Computed values

compound; space group; experiment; method; result
titania (TiO2); #12; "TiO2 (phase not stated): shear modulus = 112 GPa; TiO2 (rutile, P42/mnm): Young's modulus = 283 GPa (ceramic)"; r²SCAN; "shear modulus 46 GPa; Young's modulus 119 GPa"
AgPt2Se4; #10; -; the study of doping limits (r²SCAN, against HSE06's band edges); "n-type doping limit below the conduction-band bottom -0.49 eV; p-type doping limit above the valence-band top 0.10 eV"